First-principles data

r²SCAN predicts that the MgAgCl3(11-20) surface (R-3) (film thickness 6.5 Å) has an average nearest-neighbor distance of 2.451 angstrom, a z_max − z_min of the slab's atomic positions of 6.068 angstrom and a shortest interatomic distance of 2.394 angstrom.
r²SCAN predicts that the (001) surface of Mg8Rh2Au (C2/m) (18.5 Å film) has an average nearest-neighbor distance of 2.679 angstrom, a z_max − z_min of the slab's atomic positions of 17.95 angstrom and a shortest interatomic distance of 2.505 angstrom.
r²SCAN predicts that the (0001) surface of In2Te3 (R-3c) (13.3 Å film) has an average nearest-neighbor distance of 2.940 angstrom, a z_max − z_min of the slab's atomic positions of 10.35 angstrom and a shortest interatomic distance of 2.878 angstrom.
r²SCAN predicts that the (11-20) surface of AgCl (R3m) (6.3 Å film) has an average nearest-neighbor distance of 2.511 angstrom, a z_max − z_min of the slab's atomic positions of 4.678 angstrom and a shortest interatomic distance of 2.471 angstrom.
r²SCAN gives the ordered In0.5Al0.5P0.5Sb0.5(11-20) surface (P3m1) (film thickness 6.4 Å) an average nearest-neighbor distance of 2.461 angstrom, a z_max − z_min of the slab's atomic positions of 4.896 angstrom and a shortest interatomic distance of 2.297 angstrom.
r²SCAN gives the PdAgZn2(110) surface (Fm-3m) (film thickness 6.5 Å) an average nearest-neighbor distance of 2.625 angstrom, a z_max − z_min of the slab's atomic positions of 4.465 angstrom and a shortest interatomic distance of 2.561 angstrom.
r²SCAN predicts that the red copper oxide(100) surface (Cmcm) (film thickness 3.7 Å) has an average nearest-neighbor distance of 1.805 angstrom, a z_max − z_min of the slab's atomic positions of 2.958 angstrom and a shortest interatomic distance of 1.790 angstrom.
r²SCAN predicts that the ScHf2Zr4(11-20) surface (R-3m) (film thickness 7.9 Å) has an average nearest-neighbor distance of 3.051 angstrom, a z_max − z_min of the slab's atomic positions of 6.499 angstrom and a shortest interatomic distance of 2.994 angstrom.
r²SCAN predicts that the Nb2RuAl3(10-10) surface (P6_3/mmc) (film thickness 8.9 Å) has an average nearest-neighbor distance of 2.619 angstrom, a z_max − z_min of the slab's atomic positions of 7.705 angstrom and a shortest interatomic distance of 2.487 angstrom.
r²SCAN gives the Sr6GeN2(010) surface (C2/m) (film thickness 10.5 Å) an average nearest-neighbor distance of 2.571 angstrom, a z_max − z_min of the slab's atomic positions of 8.275 angstrom and a shortest interatomic distance of 2.394 angstrom.
r²SCAN gives the RhAsP(001) surface (P2_1/c) (film thickness 8.2 Å) an average nearest-neighbor distance of 2.281 angstrom, a z_max − z_min of the slab's atomic positions of 6.455 angstrom and a shortest interatomic distance of 2.231 angstrom.
PBEsol predicts that a (110) film of Sc4RhGa3 (about 9 Å thick, with Sn for the outermost Ga) has an average nearest-neighbor distance of 2.800 angstrom, a geometric thickness (center to center of the outermost atoms) of 8.060 angstrom and a nearest-neighbor distance between a substituted site and the rest of the film of 2.890 angstrom.
HSE06 gives the ScSeS(001) surface (C2/m) (film thickness 5.0 Å) an average nearest-neighbor distance of 2.431 angstrom, a z_max − z_min of the slab's atomic positions of 2.892 angstrom and a shortest interatomic distance of 2.393 angstrom.
r²SCAN gives the NiAgCu3(11-20) surface (R3m) (film thickness 3.9 Å) an average nearest-neighbor distance of 2.438 angstrom, a z_max − z_min of the slab's atomic positions of 2.998 angstrom and a shortest interatomic distance of 2.236 angstrom.
r²SCAN gives the Ba2Pb(001) surface (Pnma) (film thickness 10.6 Å) an average nearest-neighbor distance of 3.571 angstrom, a z_max − z_min of the slab's atomic positions of 9.400 angstrom and a shortest interatomic distance of 3.475 angstrom.
r²SCAN predicts that the (10-10) surface of Mg6In2Ga (P-62m) (13.9 Å film) has an average nearest-neighbor distance of 2.897 angstrom, a z_max − z_min of the slab's atomic positions of 12.09 angstrom and a shortest interatomic distance of 2.791 angstrom.
HSE06 predicts that the BaO3(010) surface (Aea2) (film thickness 7.1 Å) has an average nearest-neighbor distance of 1.727 angstrom, a z_max − z_min of the slab's atomic positions of 5.287 angstrom and a shortest interatomic distance of 1.418 angstrom.
r²SCAN gives the (11-20) surface of Nb4C2SiGe (P-6m2) (4.8 Å film) an average nearest-neighbor distance of 2.232 angstrom, a z_max − z_min of the slab's atomic positions of 3.573 angstrom and a shortest interatomic distance of 2.062 angstrom.
HSE06 predicts that the CdIn4As4Se(11-20) surface (R3m) (film thickness 4.3 Å) has an average nearest-neighbor distance of 2.578 angstrom, a z_max − z_min of the slab's atomic positions of 2.772 angstrom and a shortest interatomic distance of 2.577 angstrom.
r²SCAN predicts that the HfNb2MoC4(010) surface (C2/m) (film thickness 7.9 Å) has an average nearest-neighbor distance of 2.115 angstrom, a z_max − z_min of the slab's atomic positions of 6.371 angstrom and a shortest interatomic distance of 2.016 angstrom.
rVV10 predicts that a two-dimensional structure of FeNiTe (P-3m1) (2L) has an average nearest-neighbor distance of 2.509 angstrom, a geometric thickness (center to center of the outermost atoms) of 12.40 angstrom and a mean layer spacing of 7.779 angstrom.
r²SCAN predicts that the Mn2TiSe4(010) surface (Cm) (film thickness 3.5 Å) has an average nearest-neighbor distance of 2.471 angstrom, a z_max − z_min of the slab's atomic positions of 2.778 angstrom and a shortest interatomic distance of 2.421 angstrom.
r²SCAN gives the Zr6GeBi2(10-10) surface (P-62m) (film thickness 13.2 Å) an average nearest-neighbor distance of 2.848 angstrom, a z_max − z_min of the slab's atomic positions of 11.32 angstrom and a shortest interatomic distance of 2.718 angstrom.
r²SCAN gives the ordered Sr0.5Ca0.5AuZn(11-20) surface (P-3m1) (film thickness 11.3 Å) an average nearest-neighbor distance of 2.771 angstrom, a z_max − z_min of the slab's atomic positions of 9.052 angstrom and a shortest interatomic distance of 2.542 angstrom.
HSE06 predicts that the ordered In0.25Ga0.75P0.25As0.75(010) surface (P1) (film thickness 8.1 Å) has an average nearest-neighbor distance of 2.420 angstrom, a z_max − z_min of the slab's atomic positions of 6.909 angstrom and a shortest interatomic distance of 2.342 angstrom.
r²SCAN predicts that the Zr2Ru3PdSi3(010) surface (Amm2) (film thickness 5.4 Å) has an average nearest-neighbor distance of 2.473 angstrom, a z_max − z_min of the slab's atomic positions of 3.964 angstrom and a shortest interatomic distance of 2.379 angstrom.
r²SCAN predicts that the VRu3Ge2(101) surface (P4/mmm) (film thickness 8.5 Å) has an average nearest-neighbor distance of 2.488 angstrom, a z_max − z_min of the slab's atomic positions of 7.543 angstrom and a shortest interatomic distance of 2.352 angstrom.
r²SCAN predicts that the (101) surface of V4Fe5Ga (P4/mmm) (8.4 Å film) (remark: doubtful) has an average nearest-neighbor distance of 2.491 angstrom, a z_max − z_min of the slab's atomic positions of 8.060 angstrom and a shortest interatomic distance of 2.381 angstrom.
rVV10 gives a two-dimensional structure of HfZr2S3Te3 (P1) (3L) an average nearest-neighbor distance of 2.661 angstrom, a geometric thickness (center to center of the outermost atoms) of 16.98 angstrom and a mean layer spacing of 6.524 angstrom.
r²SCAN gives the (110) surface of CoPt3 (P4/mmm) (5.8 Å film) an average nearest-neighbor distance of 2.628 angstrom, a z_max − z_min of the slab's atomic positions of 3.838 angstrom and a shortest interatomic distance of 2.559 angstrom.
r²SCAN predicts that the Y4Au5In(110) surface (P4/mmm) (film thickness 10.0 Å) has an average nearest-neighbor distance of 2.955 angstrom, a z_max − z_min of the slab's atomic positions of 7.734 angstrom and a shortest interatomic distance of 2.926 angstrom.
r²SCAN gives the HfPd4Au4(001) surface (I4/mmm) (film thickness 5.8 Å) an average nearest-neighbor distance of 2.770 angstrom, a z_max − z_min of the slab's atomic positions of 3.948 angstrom and a shortest interatomic distance of 2.662 angstrom.